First-principles data

- cubic Co-Pt compound CoPt3 (space group Pm-3m, No. 221), Ni_Pt, 1 out of 24: GGA-PBEsol (remark: doubtful) net spin moment of the cell 22.38 μB
- monoclinic CsRbAg2HfSe4 (space group P2, No. 3), neutral Hf_Ag (site 2 of 2), periodic cell with 36 atoms: r²SCAN net spin moment of the cell 1 μB, largest spin moment on one atom 0.207 μB
- cubic Cr-Rh compound CrRh7 (space group Fm-3m, No. 225), Mo_Cr, 1 out of 4: r²SCAN (remark: doubtful) net spin moment of the cell 7.001 μB
- tetragonal Rb2LaNb2O7Cl (space group P4/mmm, No. 123), N_O (6-fold site), with 7.14% nitrogen: r²SCAN net spin moment of the cell 1 μB
- rhombohedral rubidium yttrium thallium chloride RbYTl2Cl6 (space group R3, No. 146), neutral V_Cl (site 2 of 2), periodic cell with 30 atoms: WC (remark: doubtful: the run may have ended in a false, metastable or unconverged electronic or spin state) net spin moment of the cell 0.001 μB, largest spin moment on one atom 0.000 μB
- rhombohedral strontium hafnium oxide Sr4HfO6 (space group R-3c, No. 167), neutral V_Sr (8-fold site), periodic cell with 44 atoms: GGA-PBEsol net spin moment of the cell 2 μB, largest spin moment on one atom 0.224 μB
- tetragonal yttrium bismuth vanadium oxide YBiV2O8 (space group I-4m2, No. 119), H_O (site 2 of 2), with 12.5% hydrogen: GGA-PBEsol net spin moment of the cell 1 μB
- monoclinic NaLaNiWO6 (space group P21/m, No. 11), Ca_Na, 1 out of 4: r²SCAN+rVV10 net spin moment of the cell 7 μB, largest spin moment on one atom 1.601 μB
- anatase TiO2 (space group I41/amd), neutral Ti vacancy, 30-atom cell: r²SCAN net spin moment of the cell 4 μB
- orthorhombic Mg2GaPN4 (space group Pmn21, No. 31), Ge_Ga, 1 out of 4: r²SCAN net spin moment of the cell 1 μB, largest spin moment on one atom 0.166 μB
- monoclinic scandium nickel fluoride ScNiF5 (space group C2/c, No. 15), neutral He_i, periodic cell with 28 atoms: GGA-PBEsol (remark: not the ground state) net spin moment of the cell 8 μB, largest spin moment on one atom 1.687 μB
- Cu3N (space group Pm-3m), Mn substituting for Cu, 1 in 24: r²SCAN+rVV10 (remark: doubtful: the moment doesn't fit the electron count, so bands are partly filled on this k-mesh) net spin moment of the cell 4.653 μB, largest spin moment on one atom 3.586 μB
- cubic In2Si2O7 (space group Fd-3m, No. 227), Pt_In, 1 out of 8: r²SCAN net spin moment of the cell 1 μB, largest spin moment on one atom 0.526 μB
- cubic sodium barium iridium hydride NaBaIrH6 (space group F-43m, No. 216), neutral Na_Ir, periodic cell with 72 atoms: SCAN+rVV10 net spin moment of the cell 2 μB, largest spin moment on one atom 0.129 μB
- tetragonal Ga2S2Te (space group I41md, No. 109), W_Ga, 1 out of 16: r²SCAN (remark: doubtful: a missing or small moment may come from starting with too little spin, or none) net spin moment of the cell 1 μB, largest spin moment on one atom 0.550 μB
- VTe2H (space group R3m), neutral H vacancy, 28-atom cell: r²SCAN+D3(BJ) net spin moment of the cell 1 μB, largest spin moment on one atom 0.387 μB
- triclinic bismuth niobium oxide BiNbO4 (space group P-1, No. 2), Ir_Nb (site 1 of 2), 1 out of 4: BEEF-vdW net spin moment of the cell 1.999 μB, largest spin moment on one atom 1.003 μB
- orthorhombic potassium sodium gold selenide KNaAu2Se2 (space group Amm2, No. 38), neutral Se_Au, periodic cell with 24 atoms: DSH (remark: doubtful) net spin moment of the cell 0.250 μB, largest spin moment on one atom 0.093 μB
- GaAl4B3N8 (space group Cm), neutral N vacancy (site 3 of 8), 32-atom cell: r²SCAN+D4 net spin moment of the cell 1 μB, largest spin moment on one atom 0.057 μB
- In3Al2AsSb4 (space group Imm2), neutral Al vacancy (next to 2 As and 2 Sb), 30-atom cell: LDA (remark: doubtful) net spin moment of the cell 0.000 μB, largest spin moment on one atom 0.000 μB
- Cs3PS3 (space group R3m), neutral P-on-S antisite, 28-atom cell: LDA net spin moment of the cell 1 μB, largest spin moment on one atom 0.394 μB
- orthorhombic barium zinc oxide BaZnO2 (space group Pnma, No. 62), N_O (3-fold site), 1 out of 16: r²SCAN net spin moment of the cell 1 μB, largest spin moment on one atom 0.592 μB
- monoclinic scandium vanadium oxide ScVO4 (space group P2/c, No. 13), neutral vanadium-on-Sc antisite, periodic cell with 48 atoms: BLYP net spin moment of the cell 2 μB, largest spin moment on one atom 1.575 μB
- monoclinic AlNbO4 (space group C2/m, No. 12), Fe_Al, with 12.5% iron: mTASK net spin moment of the cell 5 μB, largest spin moment on one atom 4.300 μB